Computed values

crystal, system, method, remark, result
the reaction AlH2(N(CH3)3)* → AlH(N(CH3)3)* + H* on Al/Sc-terminated Al3Sc(111), -, rev-vdW-DF2, -, "stretched Al-H bond length in the TS geometry (bond breaking) 1.98 Å; abs(ν_imag) at the TS, rigid slab 273 cm^-1; transition-state net Bader charge of the adsorbate -0.72 e; ZPE difference between transition state and initial state -0.08 eV"
P21/c HfO2 with 6.25% of the cations replaced by In and 6.25% by Nb, "stress-free, one quasi-random Hf28In2Nb2O64 cell", r²SCAN, not checked against measurements, "min(apc, bpc, cpc) 5.111 Å; length of the middle pseudocubic axis 5.178 Å; length of the longest pseudocubic cell edge 5.295 Å"
free-standing (100) slab of antipolar orthorhombic (Pbca) HfO2 with 6 cation layers, "indexed on a 10.0 × 5.2 × 5.0 Å cell, with 1 × (3 O replaced by 2 N) on each face per 26 Å² cell", r2SCAN on r2SCAN+rVV10 geometries, not checked against measurements, "E_surf (mean of both faces, relative to the crystal and free NH3 and H2O at 0 K) 5.20 J m-2; E_rel w.r.t. bulk monoclinic P21/c, NH3(g) and H2O(g) at 0 K 1466.9 meV per cation; parent-crystal ΔE vs. bulk monoclinic (P21/c) 44.1 meV per cation; energy of the substituted film plus released H2O minus that of the bare film plus consumed NH3, per 3 O replaced by 2 N 5.070 eV; abs. face-to-face vacuum-level offset 0.00 eV"
amorphous In-Ga-Zn-O (In:Ga:Zn = 3:1:2), "O atom (bonded to 3 In and 1 Zn at 2.01 to 2.19 Å), defect-free, quenched sample 5", r2SCAN with semicore states, "such values missed their lab check; a learned potential made the glass; the sign means little, as η is near 1", NQCC C_Q for ¹⁷O 2.27 MHz
interstitial In atom in low-density a-SiO2, "charge 0, mean over cells' lowest sites", r²SCAN, this method missed its lab check; the glass is a bond-switching model, nearest-neighbour distance from In 3.13 Å
SiF2CH3* → CH3* + SiF2* on Si-terminated PtSi(011) (lattice parameters b < a < c), -, harmonic transition-state theory on r2SCAN+rVV10//rev-vdW-DF2, the same calculation in rev-vdW-DF2 missed its lab check on barriers, "base-10 logarithm of the forward reaction rate constant in s⁻¹ at 200 °C -1.1; base-10 logarithm of the forward reaction rate constant in s⁻¹ at 300 °C 1.2; base-10 logarithm of the forward reaction rate constant in s⁻¹ at 400 °C 2.8; log10(k_rev/s⁻¹) at 300 °C, per site at unit coverages -1.0"
amorphous In-Ga-Zn-O (In:Ga:Zn = 1:3:2), "O atom (bonded to 2 Ga and 1 Zn; 3.84 Å from the defect) at interstitial H (charge -1; as a hydroxyl; nearest metals Ga at 2.4 Å, In at 2.7 Å, In at 2.8 Å, Ga at 3.1 Å and Zn at 3.4 Å)", LAK on r2SCAN geometries, "such values missed their lab check; a learned potential made the glass; metals trap two of the electrons, and in HSE06 such forms are almost never as stable as charge +1", NQCC C_Q for ¹⁷O 5.37 MHz
gaseous Ru(cyclo[C(CH(CH2)(CH3))CHCHC(CH3)CHCH])(tmm), tmm: trimethylenemethane, ωB97M-V//ωB97X-D3(BJ), -, spin multiplicity M of the ground electronic state 2
wz-ZnO with 2.08% of the O sites vacant and no compensating defects, "stress-free, Zn48O47 cell", LDA, not checked against measurements, longitudinal sound velocity v33^D 6.44 km/s
"freestanding Ga2O3 membrane with (100) faces and 6 cation layers, taken from the β polymorph (C2/m)", "indexed on a 12.2 × 3.0 × 5.8 Å cell, 2×1 cell, with 1 × (O replaced by 2 F) on each face per 35 Å² cell", r2SCAN+rVV10, not checked against measurements, "interlayer spacing between cation layers 1 and 2 (numbered from the surface, averaged over both faces) 2.977 Å; interlayer spacing between cation layers 2 and 3 (numbered from the surface, averaged over both faces) 2.970 Å; interlayer spacing between cation layers 3 and 4 (numbered from the surface, averaged over both faces) 2.969 Å"
Al(CH2CHCH2)(N(CH3)2)* → Al(CH2CHCH2)* + N(CH3)2* on Al/Rh-terminated RhAl(110), -, harmonic transition-state theory on r2SCAN+rVV10//rev-vdW-DF2, the same calculation in rev-vdW-DF2 missed its lab check on barriers, "base-10 logarithm of the forward reaction rate constant in s⁻¹ at 200 °C 4.1; base-10 logarithm of the forward reaction rate constant in s⁻¹ at 300 °C 5.8; base-10 logarithm of the forward reaction rate constant in s⁻¹ at 400 °C 6.9; log10(k_rev/s⁻¹) at 300 °C, per site at unit coverages 10.2"
"SiOCH, modeled as methylated amorphous SiO2 with 2.8 Si-CH3 and 1.4 OH per nm²", "reaction O-[C4H12NSi]* + Ru(acac)3 → O-Ru(acac)2* + [C4H12NSi]acac (Ru(acac)3 = tris(acetylacetonato)ruthenium) at a full inhibitor layer of bis(dimethylamino)dimethylsilane (bound by SiMe2(NMe2)2 + H* → SiC4H12N* + C2H7N; 0.7 per nm²), 1.45 nm² cell, gas at 10 Pa", transition-state theory on optB88-vdW//r2SCAN+rVV10, not checked against measurements; a higher saddle may lie on the way; crowded by its periodic images; one patch of a glass that a learned potential made; the slab may have a lower form; with estimated vibrations, "log10 of the net turnover frequency in s⁻¹ at 150 °C, neglecting competing reactions -33.5; log10 of the net turnover frequency in s⁻¹ at 250 °C, neglecting competing reactions -27.5; log10 of the net turnover frequency in s⁻¹ at 350 °C, neglecting competing reactions -23.9"